Simulation summary

Q: What does r2SCAN + T-matrix and Boltzmann transport give for As on Al's site in wurtzite AlN (space group P63mc) (neutral, 1e20 defects/cm³) (remark: this method missed its lab check)?
A: The mean phonon-defect scattering rate at 2 THz (mass perturbation only) is 0.43 ns⁻¹, the mean phonon-defect scattering rate at 3 THz (mass perturbation only) is 2.9 ns⁻¹, the mean phonon-defect scattering rate at 4 THz (mass perturbation only) is 15 ns⁻¹, the mean phonon-defect scattering rate at 6 THz (mass perturbation only) is 180 ns⁻¹, the mean phonon-defect scattering rate at 8 THz (mass perturbation only) is 60 ns⁻¹ and the mean phonon-defect scattering rate at 12 THz (mass perturbation only) is 56 ns⁻¹.

Task: estimate the ωB97M-V//r2SCAN+rVV10 result for the reaction benzotriazole → C6H4N3* + H* (by N-H scission, opening one of the surface's Si-O bonds) on a-SiO2 (4.1 OH/nm²) (simulation cell cross-section 1.45 nm²) (remark: not checked against measurements; one patch of a glass that a learned potential made; the slab has a lower form).
Answer: energy of the adsorbed products relative to the separated reactants -0.37 eV

Task: estimate the r2SCAN+rVV10 result for a free-standing (111) film of 4 cation layers cut from polar orthorhombic (Pca21) ZrO2 (polar axis c, with 1 × (OH⁻ added on the positive face and H⁺ added on the negative face) per 46 Å² cell) (remark: not checked against measurements).
Answer: percentage change from bulk in the separation of cation layers 1 and 2 (labelled from the positively polarised face) 0.3 %, percentage change from bulk in the separation of cation layers 2 and 3 (labelled from the positively polarised face) -0.1 % and percentage change from bulk in the separation of cation layers 3 and 4 (labelled from the positively polarised face) -0.5 %

Task: estimate the r²SCAN result for a Zn atom (bonded to 4 O; 3.93 Å from the defect) at an O vacancy holding one H (charge +1; as H on metal; the missing O was bonded to 1 Ga and 2 Zn; nearest metals Ga at 1.9 Å, Zn at 2.0 Å, Zn at 2.6 Å, Zn at 2.8 Å and Zn at 2.9 Å) in amorphous ternary oxide containing gallium and zinc in a mole ratio of 1 to 5 (remark: such values missed their lab check; a learned potential made the glass; includes a lasting rearrangement of the glass).
Answer: ⁶⁷Zn NMR quadrupolar coupling parameter C_Q 27.5 MHz and quadrupolar asymmetry parameter η_Q 0.62